cubic AuCu (Pm3̄m), (110) surface plane, d_slab = 4.3 Å | PBEsol | work function: 5.1 eV
orthorhombic BiGeY (Cmcm), (001) surface plane, d_slab = 10.4 Å | HISS | work function: 4.2 eV